Simulation summary

The point defect V_Te^0 (site 2 of 4) in Cd3Hg3S2Te4 in Pm, No. 6 (24 atoms per supercell) was studied in N12, where its calculated energy of the lowest unoccupied state relative to the highest occupied state equals 0.126 eV. Within hybrid DFT (HSE06), the point defect Al_Zn in ZnGeSn2O6 in R3, No. 146 (1/4 substitution) is found to have a calculated energy of the lowest unoccupied state relative to the highest occupied state of 0.000 eV. Cd7HgSe7Te in P3m1, No. 156 was studied in SG4, where its calculated energy of the lowest unoccupied state relative to the highest occupied state equals 0.000 eV. Within hybrid DFT (HSE06), a neutral Pb-on-Te antisite in Pb4SSe2Te in P2/m (32-atom cell) (remark: doubtful: the moment doesn't fit the electron count, so bands are partly filled on this k-mesh) is found to have a calculated energy of the lowest unoccupied state relative to the highest occupied state of 0.000 eV, a total magnetic moment per cell of 1.5 μ_B and a maximum local spin moment of 0.388 μ_B. Ga3Al2N2P3 in Cm, No. 8 was studied in DFT-LDA, where its calculated energy of the lowest unoccupied state relative to the highest occupied state equals 0.165 eV. Within hybrid DFT (HSE06), the point defect As_O (site 5 of 6) in Sr4Hf3TiO12 in P-1, No. 2 (1/24 substitution) is found to have a calculated energy of the lowest unoccupied state relative to the highest occupied state of 1.774 eV, a total magnetic moment per cell of 1 μ_B and a maximum local spin moment of 0.443 μ_B. Within DD-r2SCANH, the point defect Se_W^0 (next to 3 S and 3 Se) in W2SSe2Te in P3m1, No. 156 (24 atoms per supercell) (remark: doubtful: the k-points may have missed a band edge, or a crossing of bands) is found to have a calculated energy of the lowest unoccupied state relative to the highest occupied state of 0.610 eV. A neutral Se vacancy (site 2 of 4) in RbCrSnSe4 in Pm (28-atom cell) was studied in hybrid DFT (HSE06), where its calculated energy of the lowest unoccupied state relative to the highest occupied state equals 0.069 eV, its total magnetic moment per cell equals 10 μ_B and its maximum local spin moment equals 3.179 μ_B. Within PBEsol+D3, the point defect Se_Si (site 1 of 7) in 21R-SiC in R3m, No. 160 (3.57% Se doping) is found to have a calculated energy of the lowest unoccupied state relative to the highest occupied state of 0.000 eV. The point defect V_Mo^0 (site 2 of 2) in WMo3S8 in P-6m2, No. 187 (48 atoms per supercell) was studied in HSE06+D3(BJ) (remark: doubtful: the moment doesn't fit the electron count, so bands are partly filled on this k-mesh), where its calculated energy of the lowest unoccupied state relative to the highest occupied state equals 0.000 eV, its total magnetic moment per cell equals 1.501 μ_B and its maximum local spin moment equals 0.182 μ_B. The point defect Cl_Se (site 4 of 5) in Ga7AlTe3Se5 in P3m1, No. 156 (20% Cl doping) was studied in rVV10, where its calculated energy of the lowest unoccupied state relative to the highest occupied state equals 0.000 eV. Within hybrid DFT (HSE06), Ga substituting for Ge in LiNbO3-type ZnGeO3 in R3c (1 in 8) is found to have a calculated energy of the lowest unoccupied state relative to the highest occupied state of 0.000 eV.